amorphous phase of InGaZnO4 (3 K/ps quench), Zn atom (bonded to 4 O; 3.36 Å from the defect) at an O vacancy holding two H (charge +2; as one H on metal and a hydroxyl; the missing O was bonded to 2 In and 1 Zn; nearest metals In at 2.1 Å, Zn at 2.1 Å, In at 2.2 Å, Ga at 2.9 Å and Zn at 3.4 Å)
functional: DFT-r2SCAN
remark: such values missed their lab check; a learned potential made the glass
C_Q(⁶⁷Zn): -27.2 MHz
EFG asymmetry parameter η: 0.82